InGaPAs [#26] by HSE → calculated smallest direct gap 1.355 eV
Na4Au2PBi [#38] by GW (G₀W₀@r2SCAN) → calculated smallest direct gap 0.742 eV